monoclinic Ta$_3$CoLu$_{12}$O$_{28}$ [C2]
functional: PBE0
mass density: 9.44 g/cc
energy relative to competing phases: 47 meV per atom

hexagonal Ga$_3$Ta$_2$Zr$_3$ [P6$_3$/mcm]
functional: r2SCAN+rVV10
mass density: 9.43 g/cc
energy relative to competing phases: 3 meV per atom
cohesive energy (E$_{coh}$): 6.02 eV/atom
density of states at the Fermi energy: 0.37 per eV per atom

orthorhombic MoBi$_2$O$_6$ [Aea2]
functional: HSE
mass density: 7.85 g/cc
energy relative to competing phases: -4 meV per atom
measured: MoBi2O6 (γ, koechlinite, Pca21): density 8.25 g/cm³ (X-ray density)

Pr3Pd4Ge4 [Immm]
functional: r²SCAN
mass density: 8.56 g/cc
energy relative to competing phases: 38 meV per atom
density of states at the Fermi energy: 0.61 per eV per atom

orthorhombic CoHoSi [Pnma]
functional: revTPSS
mass density: 8.86 g/cc
density of states at the Fermi energy: 0.49 per eV per atom

tetragonal Ni$_2$Dy$_5$Sb [I4/mcm]
functional: r2SCAN+rVV10
mass density: 9.27 g/cc
energy relative to competing phases: 7 meV per atom
density of states at the Fermi energy: 0.74 per eV per atom

cubic Cr$_4$AlAgTe$_8$ [F$\bar{4}$3m]
functional: r²SCAN
mass density: 5.94 g/cc
energy relative to competing phases: -2 meV per atom
cohesive energy (E$_{coh}$): 3.21 eV/atom

orthorhombic PdY$_3$ [Pnma]
functional: r2SCAN+rVV10
mass density: 5.56 g/cc
energy relative to competing phases: -10 meV per atom
cohesive energy (E$_{coh}$): 4.84 eV/atom
density of states at the Fermi energy: 0.92 per eV per atom